DFT results

Formula, Space group, Method, Result
Hg(HF)2(AsF6)2, P-1, r2SCAN + spin-orbit coupling, valence spin splitting 0.00 meV; valence spin splitting coefficient α 0.00 eV Å; conduction spin splitting 0.00 meV; conduction spin splitting coefficient α 0.00 eV Å
MgGa2S4, P-42m, r2SCAN + spin-orbit coupling, valence spin splitting 0.00 meV; conduction spin splitting 0.00 meV
FrLaS2, P6_3/mmc, r2SCAN + spin-orbit coupling, valence spin splitting 0.00 meV; valence spin splitting coefficient α 0.00 eV Å; conduction spin splitting 0.00 meV; conduction spin splitting coefficient α 0.00 eV Å
CsBaCuBr4, P2_1/m, r2SCAN + spin-orbit coupling, valence spin splitting 0.00 meV; valence spin splitting coefficient α 0.00 eV Å; conduction spin splitting 0.00 meV; conduction spin splitting coefficient α 0.00 eV Å
NaBeAsO4, I-4, r2SCAN + spin-orbit coupling, valence spin splitting 0.00 meV; conduction spin splitting 0.00 meV
TlAuCl4, C2/c, r2SCAN + spin-orbit coupling, valence spin splitting 0.00 meV; valence spin splitting coefficient α 0.00 eV Å; conduction spin splitting 0.00 meV; conduction spin splitting coefficient α 0.00 eV Å
C15H15NSe2, P-1, r2SCAN + spin-orbit coupling, valence spin splitting 0.00 meV; valence spin splitting coefficient α 0.00 eV Å; conduction spin splitting 0.00 meV; conduction spin splitting coefficient α 0.00 eV Å
RhBr2Cl, Fddd, r2SCAN + spin-orbit coupling, valence spin splitting 0.00 meV; valence spin splitting coefficient α 0.00 eV Å; conduction spin splitting 0.00 meV; conduction spin splitting coefficient α 0.00 eV Å
Na4(O2)F6, P-1, r2SCAN + spin-orbit coupling, valence spin splitting 0.00 meV; valence spin splitting coefficient α 0.00 eV Å; conduction spin splitting 0.00 meV; conduction spin splitting coefficient α 0.00 eV Å
Ca2InSbO6, C2/m, r2SCAN + spin-orbit coupling, valence spin splitting 0.00 meV; valence spin splitting coefficient α 0.00 eV Å; conduction spin splitting 0.00 meV; conduction spin splitting coefficient α 0.00 eV Å
KCdRhF6, Imma, r2SCAN + spin-orbit coupling, valence spin splitting 0.00 meV; valence spin splitting coefficient α 0.00 eV Å; conduction spin splitting 0.00 meV; conduction spin splitting coefficient α 0.00 eV Å
Rb2AlH2F3, Cmmm, r2SCAN + spin-orbit coupling, valence spin splitting 0.00 meV; valence spin splitting coefficient α 0.00 eV Å; conduction spin splitting 0.00 meV; conduction spin splitting coefficient α 0.00 eV Å
CsLiBr2, P4/nmm, r2SCAN + spin-orbit coupling, valence spin splitting 0.00 meV; valence spin splitting coefficient α 0.00 eV Å; conduction spin splitting 0.00 meV; conduction spin splitting coefficient α 0.00 eV Å
NaPt2Se3, P6_3mc, r2SCAN + spin-orbit coupling, valence spin splitting 79 meV; valence spin splitting coefficient α 0.44 eV Å; conduction spin splitting 0.00 meV; conduction spin splitting coefficient α 0.06 eV Å
NaPbAuS2, P2/c, r2SCAN + spin-orbit coupling, valence spin splitting 0.00 meV; valence spin splitting coefficient α 0.00 eV Å; conduction spin splitting 0.00 meV; conduction spin splitting coefficient α 0.00 eV Å
CsK4CuSb2, R-3m, r2SCAN + spin-orbit coupling, valence spin splitting 0.00 meV; valence spin splitting coefficient α 0.00 eV Å; conduction spin splitting 0.00 meV; conduction spin splitting coefficient α 0.00 eV Å
KScCr2O8, P-3m1, r2SCAN + spin-orbit coupling, valence spin splitting 0.00 meV; valence spin splitting coefficient α 0.00 eV Å; conduction spin splitting 0.00 meV; conduction spin splitting coefficient α 0.00 eV Å
SrCaTi2O6, Pmc21, r2SCAN + spin-orbit coupling, valence spin splitting 0.00 meV; conduction spin splitting 0.00 meV
C15H13FO3S, P-1, r2SCAN + spin-orbit coupling, valence spin splitting 0.00 meV; valence spin splitting coefficient α 0.00 eV Å; conduction spin splitting 0.00 meV; conduction spin splitting coefficient α 0.00 eV Å
WMoSeS3, P3m1, r2SCAN + spin-orbit coupling, valence spin splitting 420 meV; conduction spin splitting 3 meV
RbK2NpO5, Immm, r2SCAN + spin-orbit coupling, valence spin splitting 0.00 meV; valence spin splitting coefficient α 0.00 eV Å; conduction spin splitting 0.00 meV; conduction spin splitting coefficient α 0.00 eV Å
K2AsTe2, Pnma, r2SCAN + spin-orbit coupling, valence spin splitting 0.00 meV; valence spin splitting coefficient α 0.00 eV Å; conduction spin splitting 0.00 meV; conduction spin splitting coefficient α 0.00 eV Å
C9H6FNO2, P2_1/c, r2SCAN + spin-orbit coupling, valence spin splitting 0.00 meV; valence spin splitting coefficient α 0.00 eV Å; conduction spin splitting 0.00 meV; conduction spin splitting coefficient α 0.00 eV Å
CsYP2Se5S2, C2, r2SCAN + spin-orbit coupling, valence spin splitting 7 meV; valence spin splitting coefficient α 0.12 eV Å; conduction spin splitting 7 meV; conduction spin splitting coefficient α 0.32 eV Å